Within r²SCAN, an O atom (bonded to 1 Ga and 2 Zn; 3.97 Å from the defect) at an O vacancy (charge 0; the missing O was bonded to 1 In, 1 Ga and 1 Zn; nearest metals Zn at 1.6 Å, Ga at 1.9 Å, In at 1.9 Å, Ga at 2.6 Å and Ga at 3.0 Å) in non-crystalline InGaZnO₄ (remark: such values missed their lab check; a learned potential made the glass) is found to have a ¹⁷O quadrupole coupling constant (C_Q) of 4.05 MHz and a quadrupolar asymmetry parameter ηQ of 0.80.
An O atom (bonded to 4 Ga; 2.94 Å from the defect) at interstitial H (charge +1; as a hydroxyl; nearest metals Ga at 2.5 Å, Ga at 2.7 Å, Ga at 2.8 Å, Ga at 2.8 Å and Ga at 2.8 Å) in non-crystalline Ga₂O₃ was studied in r²SCAN (remark: such values missed their lab check; a learned potential made the glass), where its ¹⁷O quadrupole coupling constant (C_Q) equals -1.02 MHz and its quadrupolar asymmetry parameter ηQ equals 0.79.
An O atom (bonded to 3 In and 1 Ga; 2.46 Å from the defect) at interstitial H (charge +1; as a hydroxyl; nearest metals Zn at 2.4 Å, Ga at 2.5 Å, In at 2.6 Å, In at 2.7 Å and In at 2.7 Å) in a-In–Ga–Zn–O with cation ratio In:Ga:Zn = 2:1:1 was studied in HSE06 on r²SCAN geometries (remark: such values missed their lab check; a learned potential made the glass; the sign means little, as η is near 1), where its ¹⁷O quadrupole coupling constant (C_Q) equals -3.21 MHz.
An O atom (bonded to 2 Ga and 1 Zn at 1.84 to 2.01 Å) (the higher in coupling of 2 such) in a-In–Ga–Zn–O with cation ratio In:Ga:Zn = 1:3:2 (defect-free quenched configuration #2) was studied in r²SCAN (remark: such values missed their lab check; a learned potential made the glass), where its ¹⁷O quadrupole coupling constant (C_Q) equals 5.03 MHz and its quadrupolar asymmetry parameter ηQ equals 0.49.
An O atom (bonded to 2 In and 2 Zn; 3.14 Å from the defect) at an O vacancy (charge +2; the missing O was bonded to 2 In and 2 Zn; nearest metals Zn at 2.0 Å, Zn at 2.4 Å, In at 2.4 Å, In at 2.7 Å and Zn at 3.0 Å) in a-In–Ga–Zn–O with cation ratio In:Ga:Zn = 5:1:6 was studied in r²SCAN (remark: such values missed their lab check; a learned potential made the glass), where its ¹⁷O quadrupole coupling constant (C_Q) equals -3.62 MHz and its quadrupolar asymmetry parameter ηQ equals 0.62.
An O atom (bonded to 4 In; 3.42 Å from the defect) at an O vacancy (charge +2; the missing O was bonded to 4 In; nearest metals In at 2.3 Å, In at 2.4 Å, In at 2.5 Å, In at 2.6 Å and In at 3.6 Å) in a-In–Ga–Zn–O with cation ratio In:Ga:Zn = 3:1:1 was studied in HSE06 on r²SCAN geometries (remark: such values missed their lab check; a learned potential made the glass), where its ¹⁷O quadrupole coupling constant (C_Q) equals 3.00 MHz.